With hybrid DFT (HSE06), we obtain for Ge2N2O (space group Cmc2_1) (+2% strain applied along the [010] axis) a calculated direct band gap of 4.489 eV.